{"formula": "orthorhombic Ba5Ti4TaO15", "sg": "No. 65", "xc": "HSE06", "largest unsigned sphere-projected magnetic moment among titanium sites [μ_B]": 0.27}
{"formula": "triclinic SrCo2(AsO4)2", "sg": "No. 2", "xc": "HSE06", "largest unsigned sphere-projected magnetic moment among cobalt sites [μ_B]": 2.60}
{"formula": "monoclinic Li2VOF4", "sg": "No. 9", "xc": "HSE06", "largest unsigned sphere-projected magnetic moment among vanadium sites [μ_B]": 0.74}
{"formula": "trigonal TlCeMo2O8", "sg": "No. 164", "xc": "HSE06", "largest unsigned sphere-projected magnetic moment among cerium sites [μ_B]": 0.94}
{"formula": "Na4OsN3", "sg": "Cc", "xc": "HSE06", "largest unsigned sphere-projected magnetic moment among nitrogen sites [μ_B]": 0.27, "largest unsigned sphere-projected magnetic moment among osmium sites [μ_B]": 0.26}
{"formula": "monoclinic CsMn4O8", "sg": "No. 12", "xc": "HSE06", "largest unsigned sphere-projected magnetic moment among manganese sites [μ_B]": 3.31}
{"formula": "Cs2KPa2O7", "sg": "I4/mmm", "xc": "HSE06", "largest unsigned sphere-projected magnetic moment among oxygen sites [μ_B]": 0.22}
{"formula": "tetragonal Cs2VBr5", "sg": "No. 107", "xc": "HSE06", "largest unsigned sphere-projected magnetic moment among vanadium sites [μ_B]": 1.77}
{"formula": "orthorhombic LiZn5F12", "sg": "No. 65", "xc": "HSE06", "largest unsigned sphere-projected magnetic moment among zinc sites [μ_B]": 0.11, "largest unsigned sphere-projected magnetic moment among fluorine sites [μ_B]": 0.11}
{"formula": "orthorhombic GdMnGe2O7", "sg": "No. 67", "xc": "HSE06", "largest unsigned sphere-projected magnetic moment among gadolinium sites [μ_B]": 6.90, "largest unsigned sphere-projected magnetic moment among manganese sites [μ_B]": 3.33}
{"formula": "monoclinic Ag2BrClF", "sg": "No. 12", "xc": "HSE06", "largest unsigned sphere-projected magnetic moment among silver sites [μ_B]": 0.29, "largest unsigned sphere-projected magnetic moment among bromine sites [μ_B]": 0.21, "largest unsigned sphere-projected magnetic moment among chlorine sites [μ_B]": 0.19}
{"formula": "LiVF3", "sg": "R3c", "xc": "HSE06", "largest unsigned sphere-projected magnetic moment among vanadium sites [μ_B]": 2.29}
{"formula": "monoclinic SrBi4Fe4TiO15", "sg": "No. 8", "xc": "HSE06", "largest unsigned sphere-projected magnetic moment among iron sites [μ_B]": 3.83, "largest unsigned sphere-projected magnetic moment among oxygen sites [μ_B]": 0.21}
{"formula": "monoclinic Ag(VO)2(PO4)2", "sg": "No. 14", "xc": "HSE06", "largest unsigned sphere-projected magnetic moment among vanadium sites [μ_B]": 0.72, "largest unsigned sphere-projected magnetic moment among oxygen sites [μ_B]": 0.11}
{"formula": "trigonal Ba2LaFe3O9", "sg": "No. 164", "xc": "HSE06", "largest unsigned sphere-projected magnetic moment among iron sites [μ_B]": 3.84}
{"formula": "tetragonal Cu2CoBr4", "sg": "No. 121", "xc": "HSE06", "largest unsigned sphere-projected magnetic moment among cobalt sites [μ_B]": 2.60}